First-principles data

transition-state theory on optB88-vdW//r2SCAN+rVV10 (no better than guessing on published processes) gives the initial uptake of HfI4 after the inhibitor bis(dimethylamino)dimethylsilane (100 Pa; a full layer wherever it stays) on clean Cu(111) compared with amorphous SiO2 with an OH density of 4.1 nm⁻² (p_precursor = 10 Pa) (remark: r2SCAN+rVV10 missed its lab check on sticking probabilities; first steps on ideal surfaces, not a film's selectivity; one patch of a glass that a learned potential made; the reference surface relaxed to a lower form; the slab has a lower form; this approach missed its lab check on selectivity; uptake on Cu(111) may be too high; uptake on SiO2 may be too high) a log10 of the Cu(111)/SiO2 uptake rate ratio at 150 °C of 4.6, a log10 of the Cu(111)/SiO2 uptake rate ratio at 250 °C of 4.7 and a log10 of the Cu(111)/SiO2 uptake rate ratio at 350 °C of 4.1.